Simulation summary

When Fe7Sn4 (P-6m2, hexagonal) is calculated with AM05, the net magnetic moment is 1.4 μB/atom.